DFT results

| Crystal | Space group | Functional | Result |
|---|---|---|---|
| Sr2HIO6 | P1 | hybrid DFT (HSE06) | calculated least direct gap 4.41 eV; calculated band gap with spin-orbit coupling 4.41 eV; calculated least direct gap with spin-orbit coupling 4.41 eV |
| potassium sodium ruthenium bromide (KNaRuBr6) | P312 | hybrid DFT (HSE06) | calculated least direct gap 1.60 eV |
| CuZn(SO4)2 | P2_1/c | r2SCAN+U | calculated least direct gap 2.16 eV |
| Ac2MnO2Se2 | P-4m2 | hybrid DFT (HSE06) | calculated least direct gap 3.17 eV; calculated band gap with spin-orbit coupling 3.07 eV |